Crystal  System  Functional  Remark  ⁷¹Ga quadrupole coupling constant (C_Q) [MHz]  Quadrupolar asymmetry parameter η_Q
melt-quenched amorphous InGaZnO₄ (quench rate 3 K/ps)  Ga atom (neighbours O at 1.76, 1.79 and 1.81 Å; nearest metal Zn at 3.10 Å; 2.25 Å from the defect) at an O vacancy (charge +2; the missing O was bonded to 1 In and 2 Ga; nearest metals Ga at 2.2 Å, In at 2.5 Å, Ga at 2.7 Å, Ga at 3.2 Å and In at 3.7 Å)  DFT-r2SCAN  such values missed their lab check; a learned potential made the glass; includes a lasting rearrangement of the glass  63.1  0.36